DFT results

Formula	Space group	Method	Result
TaNiRuIr	Pmmm	r²SCAN	ħω_p 5.23 eV; r.m.s. Fermi speed 5.20 ×10⁵ m/s; figure of merit ρ0λ 10.2 ×10⁻¹⁶ Ω m²; lowest plasma frequency ωp 4.39 eV; ħω_p (max) 5.94 eV; product of resistivity and electron mean free path along the most favourable axis 8.00 ×10⁻¹⁶ Ω m²
Sr2Sb3	P2_1/c	r2SCAN+rVV10	average electron effective mass 0.34 m_0